| Formula | Symmetry | Case | Method | Remark | Result |
|---|---|---|---|---|---|
| loss of neutral BCl2 on electron ionization of gaseous BCl2(NC4H8) to leave a rearranged NC4H8⁺ cation and 2 free electrons | - | ligand: pyrrolidino | CCSD(T)//ωB97X-D3(BJ) | not checked against measurements | thermodynamic threshold energy at 0 K 10.66 eV |
| NH3-promoted aqueous-phase hydrolysis of the Si-Ge linkage in the SiH2(OH)-GeH3 cluster representing SiGe | - | extra explicit waters: 3, etchant: 1 M, mechanism: associative | ωB97M-V/SMD//B3LYP-D4 | this method missed its lab check; ωB97M-V's barriers for Ge and SiGe are far above those from measured etch rates | ΔG‡ at 25 °C (maximum rise in G from the reactants or any prior minimum) 49.0 kJ mol⁻¹; base-10 logarithm of the per-bond Eyring rate in s⁻¹ at 25 °C and an etchant concentration of 1 mol L⁻¹ 4.2; Eyring log(k2/M⁻¹ s⁻¹) per bond at 25 °C and infinite dilution 4.2 |
| V2N | P-31m | one B atom captured by the N monovacancy, lowest in energy of the symmetry-distinct N sites | r2SCAN | not checked against measurements; the lowest interstitial has a host atom off its site, which may take a high barrier to reach; in the undisturbed crystal it would dissolve less, bind to vacancies more strongly and perhaps move faster | log10 of the vacancy concentration per host atom required to trap 50% of the B at 100 °C -28.6; log10 of the vacancy concentration per host atom required to trap 50% of the B at 400 °C -16.0; log10 of the vacancy concentration per host atom required to trap 50% of the B at 800 °C -10.1 |
| monoclinic HfO2 | P2_1/c | C–Ba defect pair (C(O)–Ba(Hf)), most favourable atomic arrangement for each defect charge | r2SCAN | not checked against measurements | relaxation volume in charge state +2 with the Fermi level at the valence band maximum 17.4 Å^3; relaxation volume for q = +2, EF at the CBM 19.1 Å^3; biaxial strain coefficient of the formation energy ((001) plane, tensile strain positive) in charge state +2, Fermi energy at the valence-band maximum -238 meV/%; strain coefficient of the formation energy for uniaxial stress along [100], tension positive, charge state q = +2, EF = VBM -26 meV/% |
| non-crystalline Co2Si | - | quenched from the melt, started from a ferromagnetic spin configuration | PBEsol | a learned potential made the glass | ρ 7.60 g cm⁻³; volume change from the Pnma crystal with as many atoms (uncertain by 0.5 points or more) 4.0 % |
| aqueous conversion of [Bi(C6H6O7)(H2O)5]⁺ (distorted dodecahedral, singlet, ligand bound by 1 alcohol OH and 2 carboxyl O, protonated at carboxyl O and coordinated alcohol O) to [Bi(C6H6O7)(H2O)3]⁺ (pentagonal pyramidal, singlet, ligand bound by 1 alcohol OH and 2 carboxyl O, protonated at carboxyl O and coordinated alcohol O) | - | balanced by liquid water; ligand, in any protonation state: citrate | LC-ωPBE-D3(BJ)/SMD//B3LYP-D4 with no outer waters | not checked against measurements | ΔG° at 25 °C -7.8 kJ mol⁻¹ |
| surface-hydroxylated α-Al2O3(0001) with bridge-bonded OH at an areal density of 15.3 nm⁻² | - | band of the rock of CH3 bonded to Si (4 modes per cell) at the reacting site after the step O-H* + SiMe2(NMe2)2 → O-SiMe2(NMe2)* + HNMe2, A_cell = 1.4 nm² | rev-vdW-DF2 | such values missed their lab check in r2SCAN+rVV10; the product may have lower forms | intensity-weighted ⟨ν̃_harm⟩ 782 1/cm |
| TS for P hopping inward at the tetragonal MoSi2(112) surface with Si termination | - | P coverage 1.2 atoms/nm², between the most stable subsurface sites at depths of up to 2.15 Å and 2.15–4.3 Å | rev-vdW-DF2 | the saddle leads to a state with a displaced host atom | P height above the topmost atoms of the clean surface -3.81 Å; minimum P–Mo interatomic distance 2.28 Å; q_Bader(P) -1.33 e |
| Al8SbAs7 | F-43m | Cu substitutional on Al (Cu(Al)), ordered-alloy host, Wyckoff position 16e, coordinated by 3 As and 1 Sb (mean bond length 2.49 Å) | r2SCAN | this charge state isn't settled | distance between Cu and its nearest neighbor As in the 0 charge state 2.36 Å; distance of the Cu atom from the lattice site, charge 0 0.14 Å |
| Al/Nb co-substituted Pca2₁ HfO2 (Al on 6.25% of cation sites, Nb on 6.25% of cation sites) | - | uniform cation-plane-crossing switching path through Pbcm (oxygen crosses), (001) film, ε_biax = -2%, one quasirandom Hf28Al2Nb2O64 cell | HSE06 on r2SCAN+rVV10 geometries | - | calculated band gap Eg (at the transition state) 4.64 eV |
| In-Ga-Zn oxide (amorphous, 2:1:1 metal atomic ratio) | - | O atom (bonded to 1 In and 2 Zn; to 2 In and 2 Zn without the defect; 2.84 Å from the defect) at an O vacancy with one H 2.2 Å away (charge -1; as H on metal; the missing O was bonded to 1 In and 2 Ga; the metals nearest to the vacant site are Ga at 1.0 Å, Ga at 1.8 Å, In at 2.7 Å, In at 3.0 Å and Zn at 3.4 Å) | r2SCAN | such values missed their lab check; a learned potential made the glass; metals trap two of the electrons, and in HSE06 such forms are almost never as stable as charge +1 | ¹⁷O C_Q 4.47 MHz; ηQ 0.09 |
| cubic BAs | - | Ti substitutional on B (Ti(B)), M_tot = 0 μ_B at q = +1, M_tot = 1 μ_B at q = 0, metastable state at q = 0 | r2SCAN | it has rearranged away from the named sites; other motions may carry the capture; such barriers missed their lab check, and real ones can be far lower | Marcus barrier for electron capture in charge state +1 0.48 eV |